First-principles data

Compound  Space group  Theory  E_g^dir − E_g (HSE06+SOC) [eV]
triclinic PbAu2Br4 (lead gold bromide)  P-1  HSE06 with spin-orbit coupling  0.08